DFT results

Compound & Case & Theory & Remark & Result \\
\hline
wurtzite Al$_{0.75}$Sc$_{0.25}$N alloyed with La at 8.33% of the cation sites & (0001) film, equibiaxial strain +2%, one SQS realization (Al$_{32}$Sc$_{12}$La$_{4}$N$_{48}$), single polarization domain & r2SCAN & not checked against measurements & piezoelectric constant e$_{33}$ 2.68 C m⁻²; piezoelectric constant e$_{31}$ -0.57 C m⁻²; piezoelectric constant e$_{15}$ -0.28 C m⁻²; effective thin-film piezoelectric coefficient e$_{31}$,f -2.10 C m⁻² \\
polar orthorhombic (Pca21) HfO2 with Sr on 6.25% of the cation sites and compensating vacancies on 3.12% of the O sites, with the dopants filling adjacent cation planes in turn, normal to the polar phase's b axis & stress-free, Hf30Sr2O62 cell, single domain, axis 1 the long one and 3 along the polarization as counted from fluorite & r2SCAN & not checked against measurements & piezoelectric constant e$_{33}$ -1.31 C m⁻²; piezoelectric constant e$_{31}$ -2.19 C m⁻²; piezoelectric constant e$_{32}$ -1.54 C m⁻²; piezoelectric constant e$_{15}$ -0.62 C m⁻²; piezoelectric constant e$_{24}$ 0.33 C m⁻² \\
polar orthorhombic ZrO$_{2}$ (space group Pca2₁) & (011) film, +2% biaxial strain, single domain, axis 1 = long axis, axis 3 ∥ P (fluorite reference) & r²SCAN+rVV10 & not checked against measurements & piezoelectric constant e$_{33}$ -1.86 C m⁻²; piezoelectric constant e$_{31}$ -2.90 C m⁻²; piezoelectric constant e$_{32}$ -2.34 C m⁻²; piezoelectric constant e$_{15}$ -0.52 C m⁻²; piezoelectric constant e$_{24}$ 0.66 C m⁻² \\
ZrO$_{2}$ (polar orthorhombic Pca2₁) doped with La on 6.25% of the cation sublattice and charge-balanced by vacancies on 1.56% of O sites & single-domain (111) epitaxial film at +1% in-plane biaxial strain, single Zr$_{30}$La$_{2}$O$_{63}$ SQS, 1 ∥ long axis, 3 ∥ polarization defined relative to the fluorite phase & r2SCAN & not checked against measurements & piezoelectric constant e$_{33}$ -1.44 C m⁻²; piezoelectric constant e$_{31}$ -2.45 C m⁻²; piezoelectric constant e$_{32}$ -2.08 C m⁻²; piezoelectric constant e$_{15}$ -0.42 C m⁻²; piezoelectric constant e$_{24}$ 0.67 C m⁻² \\
substoichiometric polar Pca2_1 ZrO$_{2}$ with uncompensated oxygen vacancies occupying 3.12% of the O sublattice & fully relaxed Zr$_{32}$O$_{62}$ supercell, single-domain, x_1 along the long axis and x_3 along P, with P referenced to fluorite & r²SCAN+rVV10 & not checked against measurements & piezoelectric constant e$_{33}$ -2.02 C m⁻²; piezoelectric constant e$_{31}$ -1.49 C m⁻²; piezoelectric constant e$_{32}$ -1.84 C m⁻²; piezoelectric constant e$_{15}$ -0.23 C m⁻²; piezoelectric constant e$_{24}$ 0.71 C m⁻² \\
wurtzite AlN alloyed with Er at 8.33% of the cation sites & cell and ions relaxed to zero stress, one Al$_{44}$Er$_{4}$N$_{48}$ SQS cell, single ferroelectric domain & HSE06 & not checked against measurements & piezoelectric constant e$_{33}$ 1.71 C m⁻²; piezoelectric constant e$_{31}$ -0.65 C m⁻²; piezoelectric constant e$_{15}$ -0.32 C m⁻²; effective thin-film piezoelectric coefficient e$_{31}$,f -1.27 C m⁻² \\
polar orthorhombic (Pca21) ZrO2 with Gd on 12.5% of the cation sites, Si on 6.25% of the cation sites and compensating vacancies on 3.12% of the O sites & stress-free, one quasi-random Zr26Gd4Si2O62 cell, single domain, axis 1 the long one and 3 along the polarization as counted from fluorite & r2SCAN & not checked against measurements; the polar phase is strongly distorted; functionals disagree widely & piezoelectric constant e$_{33}$ -0.84 C m⁻² \\
wurtzite GaN alloyed with Sc at 8.33% of the cation sites & (0001) film, equibiaxial strain +3%, one SQS realization (Ga$_{44}$Sc$_{4}$N$_{48}$), single polarization domain & r2SCAN & not checked against measurements & piezoelectric constant e$_{33}$ 1.44 C m⁻²; piezoelectric constant e$_{31}$ -0.17 C m⁻²; piezoelectric constant e$_{15}$ -0.11 C m⁻²; effective thin-film piezoelectric coefficient e$_{31}$,f -0.62 C m⁻² \\